Calculated properties

Calculations on InPdTe$_4$ [Cmcm] with r²SCAN+rVV10 yield a formation energy of -0.21 eV per atom. Calculations on AlPt$_4$Ti$_4$Ge$_3$ [P$\bar{4}$3m] with r2SCAN yield a formation energy of -0.94 eV per atom. Calculations on Zn$_6$Cu$_{12}$GeSi$_5$Te$_{12}$S$_{12}$ [C2] with r²SCANh yield a formation energy of -0.45 eV per atom. With r²SCAN+rVV10, we obtain for Li$_5$SbTe [I4$_1$md] a formation energy of -0.90 eV per atom. Calculations on SnK$_4$S$_4$ [P2$_1$] (spin polarization neglected) with r²SCAN+rVV10 yield a formation energy of -1.24 eV per atom. Calculations on Co$_2$WTi$_3$O [Fd$\bar{3}$m] with r2SCAN yield a formation energy of -0.96 eV per atom. With r2SCAN, we obtain for GaPt$_3$Ca$_2$ [R$\bar{3}$m] a formation energy of -1.05 eV per atom. With r2SCAN, we obtain for Y$_4$Sb$_3$O [P4/nmm] a formation energy of -1.84 eV per atom. Calculations on Na$_7$EuBe$_8$SiO$_{32}$As$_7$ [C2] with r2SCAN yield a formation energy of -2.21 eV per atom. When WMgO4 (P2/c) is measured, the formation enthalpy is -345.2 kcal/mol (298 K). Calculations on wolframite-type WMgO$_4$ [P2/c] with r²SCANh yield a formation energy of -2.64 eV per atom. Calculations on LiZn7Ni7AlO16 [R3m] with r²SCAN+U yield a formation energy of -1.60 eV per atom. Calculations on ZnAgCsGeP$_4$ [I$\bar{4}$] with r²SCAN+rVV10 yield a formation energy of -0.24 eV per atom. Calculations on tetragonal B$_4$Rh$_4$Sm [P4$_2$/nmc] with r2SCAN yield a formation energy of -0.63 eV per atom. With PBEsol, we obtain for Ir$_3$Sc$_5$ [P6$_3$/mcm] a formation energy of -0.79 eV per atom. Calculations on Ga3AsSe3 [Pc] with r²SCAN+rVV10 yield a formation energy of -0.62 eV per atom. As measured, Ca3(AsO4)2 (R3c) has a formation enthalpy of -3330.5 kJ/mol (298 K). Calculations on Ca3(AsO4)2 [C2/c] with r2SCAN yield a formation energy of -2.48 eV per atom. With r2SCAN, we obtain for Ti$_3$PtSr$_4$O$_{12}$ [P4/mmm] (spin polarization neglected) a formation energy of -3.04 eV per atom. With r2SCAN, we obtain for AlZn$_2$AsSe$_2$ [C222] a formation energy of -0.75 eV per atom. Calculations on AlAg$_2$O$_2$ [R$\bar{3}$m] with r2SCAN yield a formation energy of -1.69 eV per atom. Calculations on Ag [Pmmm] (spin polarization neglected) with r²SCAN+rVV10 yield a formation energy of 0.11 eV per atom. Calculations on DyOF [R$\bar{3}$m] with r2SCAN yield a formation energy of -4.26 eV per atom. Calculations on Ru$_4$CdPb$_3$O$_{14}$ [Pmna] with r2SCAN yield a formation energy of -1.22 eV per atom. With r2SCAN, we obtain for AlCoFeSi [F$\bar{4}$3m] a formation energy of -0.40 eV per atom. Calculations on ReSb$_5$O$_{28}$S$_4$ [R3] with r²SCAN+rVV10 yield a formation energy of -1.41 eV per atom.